Calculated properties

## TMS-functionalized α-cristobalite SiO₂(101) with 2.4 O-TMS and 2.4 OH per nm², S atom (bonded to O of the surface; accepting 2 H bonds from O) of adsorbed atomic S, coverage 0.61 × 10¹⁴ cm⁻²
r2SCAN+rVV10 results
remark: one of several forms of this termination; at best metastable, as a reacted form is lower
bond length between adsorbate S and surface O: 1.81 Å
closest H···acceptor contact distance in hydrogen bonds received from O–H groups: 2.16 Å
vertical offset Δz from the highest non-H atom of the pre-adsorption surface: -2.3 Å

## thermal ALD recipe for Ru on Ru(10-15) (pulse order: (EtCp)Ru(DMPD), NH₃), doses: 10 Pa for 2 s then 100 Pa for 10 s, with 5 s purges, dmpd: 2,4-dimethylpentadienyl
a mean-field microkinetic model on RPBE//rev-vdW-DF2 (worse than guessing on published processes) results
remark: this model missed its lab check; every site acts as a step edge in the model; the precursor already loosens a ligand as it lands; the model has no sink for the precursor's carbon, so any that stays limits growth; no growth of Ru, with solid C favoured; that may be false, as this functional puts deposition too far uphill
net areal density of Ru atoms added per cycle at 100 °C: 0.00 atoms/nm²
net areal density of Ru atoms added per cycle at 200 °C: 0.00 atoms/nm²
net areal density of Ru atoms added per cycle at 300 °C: 0.00 atoms/nm²

## restructured bare (0001) surface of β-Si₃N₄ following adsorption of 2.7 molecules of HF per square nanometer, reaction HF(g) → HF(surface, split or whole), surface area of 1.50 nm² per cell
RPA@PBEsol//r2SCAN+rVV10 results
remark: not checked against measurements; a rebuilt layer, which a real surface needn't reach; its edge-sharing tetrahedra may be unusually reactive
average ΔE of reaction over the coverage range from zero to the present coverage: -3.98 eV

## amorphous indium-zinc oxide (1:5 In:Zn), Zn atom (bonded to 4 O; 3.71 Å from the defect) at an O vacancy (charge +2; the missing O was bonded to 1 In and 3 Zn; nearest metals Zn at 2.2 Å, In at 2.3 Å, Zn at 2.3 Å, Zn at 2.5 Å and Zn at 3.3 Å)
DFT-r2SCAN results
remark: not checked against measurements; a learned potential made the glass; without the cell's charged background, about 0.2 eV higher per unit of positive charge; with the core hole its sign may differ
initial-state Zn 1s binding energy relative to the average for zinc in the defect-free film: -0.34 eV
Zn 1s binding energy shift without final-state effects, relative to the same atom in the absence of the defect: 0.24 eV